With DFT (PBEsol), we obtain for rhombohedral TiHfCN(11-20) surface (space group No. 160) (slab thickness = 4.7 Å) a ⟨d<sub>NN</sub>⟩ of 2.091 Å, a slab thickness between the outermost nuclei of 3.222 Å and a minimum atomic pair distance r<sub>min</sub> of 2.063 Å. With DFT (PBEsol), we obtain for MnP-type NiGe(100) surface (slab thickness = 10.6 Å) a ⟨d<sub>NN</sub>⟩ of 2.342 Å, a slab thickness between the outermost nuclei of 9.882 Å and a minimum atomic pair distance r<sub>min</sub> of 2.304 Å.